| compound | symmetry | case | functional | theoretical E_gap [eV] | experiment |
|---|---|---|---|---|---|
| Mn11GaGe11O33(BO3) | P1 | - | r2SCANh | 2.18 | - |
| MnPd5Cd4 | P2/m | - | DFT-r2SCAN | 0.00 | - |
| WSiO5 | C2/c | - | DFT-HSE06 | 3.86 | - |
| Ti2TaAuHgC2 | P2/m | - | DFT-PBEsol | 0.00 | - |
| Cr3Nb9S16 | C2/m | - | DFT-HSE06 | 0.27 | - |
| LiCuTe | F-43m | - | DFT-HSE06 | 2.25 | - |
| MnHf3Se7 | P-3 | - | DFT-HSE06 | 1.37 | - |
| defect chalcopyrite zinc gallium selenide | - | start: r²SCAN | GW (G0W0 from r2SCAN) | 2.95 | band gap 2.2 eV (defect chalcopyrite, 298 K, approximate) |